NaTa<sub>3</sub>O<sub>8</sub> in Ibam, W at the Ta position, on the 8j site with fractional coordinates 0.24, 0.26, 0 by HSE06 => E(0/-) - E<sub>VBM</sub> 4.00 eV, E<sub>CBM</sub> - E(0/-) 0.23 eV
ZnCoPu<sub>2</sub>O<sub>8</sub> in Cmmm by r²SCAN+U shifted to the HSE06 gap => coefficient of direct absorption for 589 nm light 41 per μm
R-Nb<sub>2</sub>O<sub>5</sub>, Cr at the Nb position by r²SCAN with HSE06 band edges => E(+/0) - E<sub>VBM</sub> 1.14 eV, E<sub>CBM</sub> - E(+/0) 2.58 eV
NbO(AsO<sub>4</sub>) in P4/n, Cl at the O position, Wyckoff 2c, x = 0.25, y = 0.25, z = 0.73, in the chemical potential limit that most favors the defect by r²SCAN with HSE06 band edges (remark: further charges may be stable) => formation energy with the Fermi level at midgap 0.87 eV
K4Ti4OBr12 in C2/m by r²SCAN+U+rVV10 shifted to the HSE06 gap => optical constant n at 589 nm 2.16, coefficient of direct absorption for 589 nm light 30 per μm
Zn<sub>2</sub>MoO<sub>4</sub>(TeO<sub>3</sub>) in P2<sub>1</sub>, Co at the Zn position, 2a site at x = 0.02, y = 0, z = 0.26, growth conditions giving the lowest defect formation energy by r²SCAN with HSE06 band edges => formation energy with the Fermi level at midgap 0.13 eV
V2Ru3Ge in Cmmm by r²SCAN+SOC => MAE per unit volume 0.070 MJ/m³, magneto-crystalline anisotropy energy E<sub>MCA</sub> 0.017 meV per magnetic atom
triclinic SnPuBr5 in P-1, triclinic by r²SCAN+rVV10 => net magnetic moment μ 0.71 Bohr magnetons per atom